Computed values

Crystal & System & Theory & Remark & Energy of the parent bulk crystal relative to the bulk monoclinic (P21/c) phase [meV per cation] \\
\hline
free-standing (101) slab of polar orthorhombic (Pca21) ZrO2 with 8 cation layers & c-axis polarization, 3 HF added to each side of the slab, in-plane cell area 37 Å² & r²SCAN+rVV10 & not checked against measurements & 34.8 \\
free-standing (111) slab of polar orthorhombic (Pca21) HfO2 with 2 cation layers & polar c axis, 1×2 supercell, 1 O²⁻ added to the positive surface and as many removed from the negative surface per 90 Å² cell, surfaces labeled by the as-cut polarization & r²SCAN on r²SCAN+rVV10 geometries & not checked against measurements & 61.7 \\
a free-standing (110) film of 6 cation layers cut from tetragonal (P42/nmc) Hf0.5Zr0.5O2 & indexed on a 3.6 × 3.6 × 5.2 Å cell, Hf and Zr in alternate planes, 1×2 cell, bare, held to its symmetry & PBEsol on r²SCAN+rVV10 geometries & not checked against measurements & 106.6 \\